Simulation summary

* Mo(110)/w-Al0.67Sc0.33N(0001)/Mo(110) capacitor in short circuit, 8 cation planes thick, ordered alloy with zigzag chains of the rarer cation, bcc Mo strained to fit the film, single domain, with Y in place of all the outermost cations at its top interface, polarized toward the top interface: r²SCAN+rVV10 (remark: not checked against measurements; an interface reacted) fraction of the bulk out-of-plane polarization retained at the center of the film 104 %
* bilayer of H-WSTe (S-W-Te from the bottom) on H-WSTe (Te-W-S from the bottom) midway between AbA BaB and AbA CbC stacking, sites lettered from the bottom, anions in capitals: DFT-LDA (remark: not checked against measurements) stacking energy relative to AbA BaB 16.22 meV per unit cell, d_int (distance between the layers' facing atomic planes) 2.999 Å
* clean Al(111), Cl atom (bonded to Al of the surface) of reacted Si2Cl6 (split into Cl5Si2 (on Al) and Cl (on Al)), coverage 0.91 per nm²: r²SCAN on r²SCAN+rVV10 geometries (remark: other products may be lower) atoms-in-molecules (AIM) charge on Cl in the ground state -0.81 e, Bader charge on Cl in the core-hole state, including the charge of the hole -0.10 e, adsorbate Bader electron gain in the core-hole state (overstates charge transfer) 0.39
* adsorbate-free ZrN(100), ordered monolayer of the carboxylic acid C11H5F17O2 (R-COOH → RCOO* + ½ H2, R = 1H,1H,2H,2H-perfluorodecyl), 2.73 molecules per nm², 2 per cell: rev-vdW-DF2 (remark: this kind of calculation missed its lab check; such changes were mostly too negative) ΔΦ 0.70 eV